Computed values

HISS run on RbCdIrCl₆ (P312) finished: Hill-averaged shear modulus GH = 8.19 GPa, Young's modulus E in the Hill approximation = 21.47 GPa, C11 = 41.95 GPa, C12 = 20.61 GPa, C13 = 11.10 GPa, C33 = 19.29 GPa
PET-MAD-S 1.6 (machine-learned potential) run on HfNbTi₂C₄ (Cmmm) finished: Hill-averaged shear modulus GH = 176.0 GPa, Young's modulus E in the Hill approximation = 427.4 GPa, VRH Poisson's ratio = 0.214, longitudinal sound velocity vl (polycrystalline) = 7.878 km s⁻¹, isotropic aggregate VS = 4.751 km s⁻¹, Debye temperature (elastic) = 702.1 K
r2SCAN run on half-Heusler ScNiSb (F-43m) finished: Hill-averaged shear modulus GH = 73.48 GPa, Young's modulus E in the Hill approximation = 180.9 GPa, C11 = 216.1 GPa, C12 = 60.05 GPa, C44 = 70.60 GPa, highest zone-center phonon frequency of the computed cell = 258.8 cm^-1
PBEsol run on Ba₄CuAuO₄Cl₂ (C2/m) finished: Hill-averaged shear modulus GH = 14.87 GPa, Young's modulus E in the Hill approximation = 40.40 GPa, highest zone-center phonon frequency of the computed cell = 629.7 cm^-1, energy relative to the composition-weighted average of Ba₂AuO₂Cl and Ba₂CuO₂Cl in their R3̄m forms = 0.499 meV per atom, VRH Poisson's ratio = 0.358, longitudinal sound velocity vl (polycrystalline) = 3.562 km s⁻¹
PBEsol run on SrCa2I6 (P-6) finished: Hill-averaged shear modulus GH = 7.52 GPa, Young's modulus E in the Hill approximation = 20.84 GPa, highest zone-center phonon frequency of the computed cell = 151.0 cm^-1, VRH Poisson's ratio = 0.385
rVV10 run on ScGeSe₃ (R3̄) finished: Hill-averaged shear modulus GH = 18.30 GPa, Young's modulus E in the Hill approximation = 46.24 GPa, C11 = 91.58 GPa, C12 = 23.88 GPa, C13 = 13.62 GPa, C33 = 37.85 GPa
PBEsol run on BaScCuTe₃ (P2₁/m) finished: Hill-averaged shear modulus GH = 22.05 GPa, Young's modulus E in the Hill approximation = 55.85 GPa, VRH Poisson's ratio = 0.267, longitudinal sound velocity vl (polycrystalline) = 3.416 km s⁻¹, isotropic aggregate VS = 1.926 km s⁻¹, Debye temperature (elastic) = 207.0 K
MACE-MPA-0 (machine-learned potential) run on Hf₃ZrCN₃ (Pmmm) finished: Hill-averaged shear modulus GH = 168.1 GPa, Young's modulus E in the Hill approximation = 421.4 GPa, VRH Poisson's ratio = 0.253, longitudinal sound velocity vl (polycrystalline) = 6.552 km s⁻¹, isotropic aggregate VS = 3.766 km s⁻¹, Debye temperature (elastic) = 545.1 K